Calculated properties

| Crystal | Space group | Case | Theory | Remark | Result |
|---|---|---|---|---|---|
| Ti3Sr2O8 | C2/m | - | DFT-PBEsol | - | median energy of optical transitions 6.720 eV; harmonic mean of the directional hole effective masses 2.105 m_e |
| RuAlTa | Pmma | - | DFT-r2SCAN | - | DOS within ~0.4 eV of E_F 0.581 states/eV per atom; Hill-averaged shear modulus G_H 80.09 GPa; Hill Young's modulus E_H 211.3 GPa; Voigt-Reuss-Hill Poisson ratio ν_VRH 0.319; polycrystalline P-wave velocity 5.221 km/s; transverse sound velocity v_t of the polycrystalline aggregate 2.690 km/s |
| WNbTaHfC4 | Cm | -1.5% uniaxial strain along [001], other dimensions held | DFT-HSE06 | - | calculated band gap 0.00 eV |
| Ca6SO2F6 | P-31m | - | r²SCAN+D3(BJ) | - | CBM effective mass 0.56 m_e |
| Ni4V3 | I4/mmm | - | DFT-r2SCAN | - | DOS within ~0.2 eV of E_F 0.785 states/eV per atom |
| CoRhMnGe | F-43m | +1% uniaxial strain along [111] | PET-OMat-S (machine-learned potential) | - | V/N 13.1 A^3/atom |
| MnRb2I6 | Fm-3m | - | SevenNet-l3i5 (machine-learned potential) | - | polycrystalline P-wave velocity 1.556 km/s; transverse sound velocity v_t of the polycrystalline aggregate 0.703 km/s; θ_D from the mean sound velocity 68.45 K |
| IrNbGe | P-42m | - | DFT-HSE06 | - | DOS within ~0.4 eV of E_F 0.110 states/eV per atom |
| FeLu2O4 | I4/mmm | - | rMS-RPBEl | - | ΔE_f -2.29 eV atom⁻¹ |
| Nb4TaHfB8 | C2/m | +2.25% biaxial strain in the (001) plane | DFT-r2SCAN | - | unit-cell parameter a 4.684 Å; b-axis length 14.43 Å; cell parameter along the c axis 4.544 Å; ρ 8.854 g/cm^3; average nearest-neighbor distance 2.096 Å; shortest Ta nearest-neighbour distance 2.455 Å |
| Ga2Li2O3Te | C2 | - | DFT-PBEsol | - | average distance from the O site to its 4 nearest neighbors 1.932 Å |
| Mn8Pt | I4/mmm | - | PET-OMat-S (machine-learned potential) | - | V/N 12.5 A^3/atom |
| Zr2IrCo | R-3m | +2.25% shear strain between [110] and [001] | DFT-HSE06 | - | magnetization M 0.00 Bohr magnetons per atom |
| La2SmO4Cl | P4/mmm | - | DFT-r2SCAN | - | ΔE_f -3.44 eV atom⁻¹ |
| Pb2HfBaO6 | P4mm | - | DFT-HSE06 | - | V/N 14.8 A^3/atom |
| Mn2N | P6_3/mmc | - | DFT-PBEsol | without LO-TO splitting | highest-frequency Γ mode without LO–TO splitting 609 cm⁻¹ |
| Zn6Cd2S5Te3 | P3m1 | - | DFT-HSE06 | - | calculated smallest valence-to-conduction band gap at the same k-point 0.632 eV |
| Ni2Se3 | P21/m | on the lattice of Ti2Se3 | DFT-r2SCAN | - | DOS within ~0.2 eV of E_F 0.836 states/eV per atom |
| AgNa5As2S8 | Pm | -0.75% uniaxial strain along [010] | DFT-r2SCAN | - | longest center-to-vertex distance in the Na coordination polyhedron 2.803 Å |
| Cu3AgRu2 | Amm2 | - | DFT-PBEsol | - | θ_D from the mean sound velocity 315.6 K |
| IrZrSr2O6 | C2/m | at 6 GPa | MS-B86bl | - | DOS within ~0.2 eV of E_F 0.385 states/eV per atom; electron spin polarization in an energy window around E_F -66.15 %; maximum local spin moment 0.618 μ_B |
| TaSn3S2Se6 | P3m1 | - | DFT-HSE06 | - | calculated band gap 0.00 eV |
| Al2CaTe4 | I422 | +1% biaxial strain in the (110) plane | DFT-r2SCAN | - | strain energy E_s 1.383 meV per atom; mean in-plane stress (negative in compression) 0.702 GPa |
| IrCrHf2 | P4/mmm | - | SevenNet-0 (machine-learned potential) | - | ΔE_f -0.62 eV atom⁻¹ |